reduced-density amorphous InGaZnO4 (ρ = 5.53 g cm⁻³), O atom (neighbours Ga at 1.83 Å (which has 4 O), Zn at 1.91 Å (4 O), Zn at 1.97 Å (4 O); 2.53 Å from the defect) at an O vacancy (charge 0; the missing O was bonded to 2 In and 2 Zn; nearest metals In at 1.6 Å, In at 1.9 Å, Zn at 2.4 Å, Zn at 3.1 Å and Ga at 3.6 Å), broadening width 1 eV, energies corrected to reproduce the experimental peak in ZnO by r2SCAN with half a core hole (remark: not checked against measurements; a learned potential made the glass) => oxygen K-edge photoabsorption cross section at peak 1 of 3 1.30 Mb, absolute height of the 2nd of 3 peaks in the oxygen K-edge absorption spectrum 0.53 Mb, photoabsorption cross-section σ at the 3rd of 3 O K-edge peaks 0.37 Mb